According to rev-vdW-DF2, the SeMoS/SMoSe bilayer of Janus MoSSe in the AbA BcB configuration (at -2% biaxial strain, sites lettered from the bottom, anions in capitals) (remark: not checked against measurements) has a calculated band gap of 1.0 eV.
At the r²SCAN+rVV10 level, a gain peak (mostly the C-C stretch of CH3 bonded to C) in the infrared difference spectrum (after less before, reacting groups only, field normal to the surface, 20 cm-1 line width) of the step Hf(NEtMe)4 → Hf(NEtMe)3* + NEtMe* on Si3N4(0001) (β phase, clean surface) (1.5 nm² cell) (remark: such values missed their lab check in r2SCAN+rVV10; the product may have lower forms) shows a harmonic wavenumber of 1005 cm-1.
At the r²SCAN+rVV10 level, the reaction Ga* + PMe3(g) → Ga(PMe3)* at the added Ga atom (originally bonded to 6 F) on GaF3(01-12) with a single GaF3 unit added (2.01 nm² cell) (remark: not checked against measurements; a state may be metastable) shows a reaction energy of the ligand's uptake of -2.07 eV.
At the DD-RSH-CAM level, substitutional S on the O site in magnesium aluminum oxide spinel (remark: the host's gap may be too wide) shows a transition level above valence band (+4/+2) of 2.62 eV, a transition level below conduction band (+4/+2) of 6.62 eV, a transition level above valence band (+2/0) of 2.95 eV and a transition level below conduction band (+2/0) of 6.29 eV.
According to r²SCAN with semicore states, an O atom (bonded to 3 Ga at 1.86 to 1.89 Å) in a-Ga2O3 (defect-free, quenched sample 7) (remark: such values missed their lab check; a learned potential made the glass) has a quadrupole coupling C_Q of ¹⁷O of 5.31 MHz.
At the r²SCAN+rVV10//rev-vdW-DF2 level, CH3CH2OH* + F* → CH3CH2O* + HF* on Ru(0001) predosed to 11.8 F per nm² (1.02 nm² cell) (remark: the same calculation in rev-vdW-DF2 missed its lab check on clean surfaces' barriers) shows an activation barrier from the separately adsorbed reactants of 1.11 eV.
According to HSE06, Al on Y's site next to Zr on Y's site in cubic Y2O3 in Ia-3 (in its lowest form at each charge) (remark: not checked against measurements) has a change in formation energy at a hydrostatic volume change of -1.5% (charge +1, Fermi level at the valence band top) of -222 meV, a change in formation energy at a hydrostatic volume change of +1.5% (charge +1, Fermi level at the valence band top) of 205 meV, a change in formation energy at -2% biaxial strain in the (001) plane in the most favourable orientation (charge +1, Fermi level at the valence band top) of -314 meV, a change in formation energy at +2% biaxial strain in the (001) plane in the most favourable orientation (charge +1, Fermi level at the valence band top) of 282 meV, a change in formation energy at -1% strain under uniaxial stress along [110] in the most favourable orientation (charge +1, Fermi level at the valence band top) of -119 meV and a change in formation energy at +1% strain under uniaxial stress along [110] in the most favourable orientation (charge +1, Fermi level at the valence band top) of -17 meV.
At the binary-encounter-Bethe (BEB) theory on G0W0 levels//ωB97X-D3(BJ) level, gaseous GaMe(NMe3) (name: methyl(trimethylamine)gallium) (remark: not checked against measurements) shows a total electron-impact ionization cross section at 50 eV of 18.2 Å², a total electron-impact ionization cross section at 70 eV of 19.0 Å², a total electron-impact ionization cross section at 100 eV of 18.4 Å², a total electron-impact ionization cross section at 200 eV of 14.6 Å², a total electron-impact ionization cross section at 500 eV of 8.70 Å² and a total electron-impact ionization cross section at 1000 eV of 5.36 Å².